With rev-vdW-DF2, we obtain for AuNbS3 (P21/m) an E_f of -0.71 eV atom⁻¹.
Calculations on HfPtGe (P-62m) with vdW-DF2 yield an E_f of -0.62 eV atom⁻¹.
Calculations on ordered Sn0.2Si0.8 (I4_1/amd) (on the lattice of GeSi4) with PET-MAD-S 1.6 (machine-learned potential) yield an elastic tensor component C44 of 52.73 GPa, an isotropic Poisson ratio (VRH) of 0.337, a longitudinal wave speed c_L in a polycrystal of 6.801 km/s, a v_t (polycrystal) of 3.370 km/s and an elastic Debye temperature θ_D of 410.6 K.
Calculations on Fe2Sn (P-3m1) with HSE yield an incompressibility of 100 GPa.
Calculations on CoPt4Fe3 (I4/mmm) with v2-sregTM (remark: not the ground state) yield a max. atomic spin moment m_s of 3.106 μB.
With GGA-PBEsol, we obtain for ZrV2Se4 (Cm) a calculated electronic band gap of 0.00 eV.
Calculations on CuSF (C2/m) with HSE06+D3(BJ) yield a calculated electronic band gap of 0.00 eV.
With HSE, we obtain for RuCo2Ir2ZnGa2 (P4mm) a calculated electronic band gap of 0.00 eV.
Calculations on CsMnFeCl6 (P312) with GGA-PBEsol (remark: not the ground state) yield a max. atomic spin moment m_s of 4.159 μB.
Calculations on Ti2Re2S7Te (Pm) with r2SCAN+rVV10 (remark: doubtful: it includes the strain energy of another functional's geometry) yield an E_f of -0.98 eV atom⁻¹.
With HISS, we obtain for R-phase NiTi (P-3) (+1.12% shear strain between [0001] and [1-100]) a calculated electronic band gap of 0.00 eV. Experiment gives unstrained NiTi (austenite, Pm-3m) a band gap of 0 eV (metallic, no gap).
Calculations on Mn2Hf3Si4 (C2/m) with PET-OMat-S (machine-learned potential) yield a volume of 15.3 Å^3/atom.
With r²SCAN, we obtain for CdAl2O4 (P21/m) (+2% biaxial strain in the (001) plane) a largest Cd–ligand distance in the first coordination shell of 2.711 angstrom.
With mBJ, we obtain for Cd4SnSe5 (I-4) a calculated E_g^dir of 2.139 eV.
With r²SCAN, we obtain for C4H5N2O3P (P2_1/c) (at 1 GPa) a m_e* of 2.48 m0.
Calculations on 9R-ZnS (R3m) with HSE yield a m_e* of 0.20 m0. As measured, ZnS (phase not stated) has an electron mass of 0.28 m_e (300 K).
Calculations on In4NPAs2 (P3m1) with PET-MAD-S 1.6 (machine-learned potential) yield an E_f of -0.15 eV atom⁻¹.
Calculations on TaAg8 (I4/mmm) (at 4 GPa) with MACE-MPA-0 (machine-learned potential) yield a volume of 17.4 Å^3/atom.
Calculations on C7H5IO2 (P21) with r2SCAN+D3(BJ) yield a hole effective mass m_h* harmonically averaged over directions of 1.926 m0.
Calculations on NbMo2Pt2Ga6 (Cm) (on the lattice of NbMo2Pt2Al6) with optB88-vdW yield a density of states N(E) averaged over approximately E_F ± 0.4 eV of 0.602 states/eV per atom.
Calculations on YHBrI (P-3m1) with PET-MAD-S 1.6+D3(BJ) (machine-learned potential) yield a volume of 24.2 Å^3/atom.
Calculations on Y2CoNi3Si4 (P-4m2) (+1.5% biaxial strain in the (100) plane) with PET-OMat-S (machine-learned potential) yield a strain energy of 4.700 meV per atom and an average in-plane stress (tensile positive) of 3.333 GPa.
With mBEEF, we obtain for Al5N2P2Sb (I-4m2) a calculated electronic band gap of 0.00 eV.
Calculations on TlScF6 (R-3) with r²SCAN yield an elastic tensor component C33 of 62.65 GPa, an elastic tensor component C44 of 36.20 GPa, an isotropic Poisson ratio (VRH) of 0.115, a longitudinal wave speed c_L in a polycrystal of 2.912 km/s, a v_t (polycrystal) of 1.921 km/s and an elastic Debye temperature θ_D of 253.6 K.